[DFT-r2SCAN] Mn6SiGe3 in R3m, no. 160: magnetic moment = 1.58 μB per atom
[r²SCAN+D3(BJ)] Cu2ZnSiS3Se in Cm: harmonic average of the effective mass of holes over crystal directions = 0.609 mₑ
[DFT-HSE06] BaCuBi in P63/mmc, no. 194: computed largest spacing between adjacent energy levels near the Fermi level = 0.269 eV, computed occupied-unoccupied gap = 0.269 eV
[DFT-r2SCAN] Sn3Ge2Si3 in P3m1, neutral Si-on-Sn antisite (site 2 of 3), 32-atom cell: computed occupied-unoccupied gap = 0.000 eV
[DFT-r2SCAN] (001)-oriented V8AlGe2 surface in C2/m, no. 12, 16.8 Å film (remark: doubtful: a missing or small moment may come from starting with too little spin, or none): E_vac − E_F = 3.68 eV
[HISS] (11-20)-oriented Sc4Ag2ZnGa surface in R-3m, no. 166, 11.8 Å film: computed energy gap = 0.00 eV
[DFT-r2SCAN] WMo3Fe8 in P3m1, no. 156, neutral Mo vacancy (V(Mo)) (next to 12 Fe, 3 Mo and 1 W), 36-atom cell: average displacement of first-nearest-neighbor atoms away from the defect site = -0.013 Å, maximum host-atom displacement Δr_max = 0.039 Å
[DFT-r2SCAN] Sc4CNO2 in I4/mmm, no. 139, Y dopant on a Sc site (Y(Sc)) (next to 1 C, 1 N and 4 O), 1 in 16: lattice constant a = 4.541 Å, c = 9.049 Å, mean dopant-site bond length (CN = 6) = 2.336 Å, change in average atomic volume = 1.720 %
[PET-OMat-S (machine-learned potential)] V2CoNiSi2 in R-3m, no. 166 (remark: doubtful: it relaxed to a cell whose proportions differ from the given one's by over 8%): volume = 13.7 A^3/atom
[DFT-PBEsol] Sr2HfAlO6 in Fm-3m, no. 225, neutral Hf vacancy (V(Hf)), 40-atom cell, from the pure elements: defect formation enthalpy ΔH_f = 16.96 eV
[DFT-PBEsol] Mg2LaAs2 in P-3m1: computed energy gap = 0.00 eV
[BEEF-vdW] PdSi3P2 in P1, no. 1: volume = 17.6 A^3/atom